Computed values

HfZrO4 (hafnium zirconate) (Pc, No. 7), N_{O}, on the O site with 2 Hf + 1 Zr neighbours at a mean 2.11 Å, net spin 1 μB at charge +2 and 0 μB at charge +1, in a metastable form at charge +2 by r²SCAN + one-dimensional multiphonon theory with HSE06 coupling (remark: other routes probably dominate; such values missed their lab check badly, and real capture can be far faster) => direct MPE electron capture cross section at room temperature (initial charge +2) 2.4e-24 cm²
a-InGaZnO4 (cooling rate 3 K/ps), metal atom (of those within 4 Å) whose 1s level changes most at interstitial H (charge +1) by LAK ΔSCF on r²SCAN geometries (remark: not checked against measurements; a learned potential made the glass; some sites include a lasting rearrangement of the glass) => 1-sigma scatter of the Ga 2p core-electron binding energy shift (ΔCEBE) across 8 sites where the atom concerned is gallium 0.31 eV, 1-sigma scatter of the In 3d core-electron binding energy shift (ΔCEBE) across 18 sites where the atom concerned is indium 0.24 eV